{"formula": "Sr2PbMnBr8", "sg": "P2/m", "xc": "HSE06 hybrid DFT", "theoretical least direct gap [eV]": 4.30, "theoretical band gap with spin-orbit coupling [eV]": 3.69}